The reaction O-H* + O-SnMe3* → (O)2SnMe2* + CH4 (later ligand exchange; following O-H* + SnMe4 → O-SnMe3* + CH4; the grafted Sn is bonded to one O of the surface) on hydroxylated rutile SnO₂(110) at terminal and bridging OH coverages of 4.7 and 4.7 per nm² (1.29 nm² surface cell) was studied in transition-state theory on ωB97M-V//r2SCAN+rVV10 (remark: r2SCAN+rVV10 missed its lab check on barriers; sensitive to the slab's thickness), where its log10 of k in 1/s for the activated step at a temperature of 100 °C equals -4.6, its log10 of k in 1/s for the activated step at a temperature of 200 °C equals -1.0, its log10 of k in 1/s for the activated step at a temperature of 300 °C equals 1.3 and its log10 of k in 1/s for the activated step at a temperature of 400 °C equals 2.9.